According to DFT-PBEsol, BaLi4As2 in R-3m (remark: without LO-TO splitting) has a maximum zone-center phonon frequency (no LO-TO splitting) of 406 cm^-1.
According to DFT-PBEsol, NbVFe in Imma (+2.4% biaxial strain in the (010) plane) (remark: without LO-TO splitting) has a maximum zone-center phonon frequency (no LO-TO splitting) of 367 cm^-1.
According to DFT (r2SCAN), InAl3AsSb3 in Amm2 (remark: without LO-TO splitting) has a maximum zone-center phonon frequency (no LO-TO splitting) of 343 cm^-1.
At the HSE06+D3(BJ) level, Sr3Bi2Se4Te2 in R-3m (remark: without LO-TO splitting) shows a maximum zone-center phonon frequency (no LO-TO splitting) of 205 cm^-1.
According to DFT-PBEsol, ordered Cs0.5Rb1.5Te in P-4m2 (remark: without LO-TO splitting) has a maximum zone-center phonon frequency (no LO-TO splitting) of 85 cm^-1.
According to DFT-PBEsol, MgScIrPb in F-43m (remark: without LO-TO splitting) has a maximum zone-center phonon frequency (no LO-TO splitting) of 282 cm^-1.
According to hybrid DFT (HSE06), NaAgAl2S4 in I-4 (-1% biaxial strain in the (001) plane) (remark: without LO-TO splitting) has a maximum zone-center phonon frequency (no LO-TO splitting) of 444 cm^-1.
According to hybrid DFT (HSE06), YNiSi in P4/nmm (remark: without LO-TO splitting) has a maximum zone-center phonon frequency (no LO-TO splitting) of 317 cm^-1.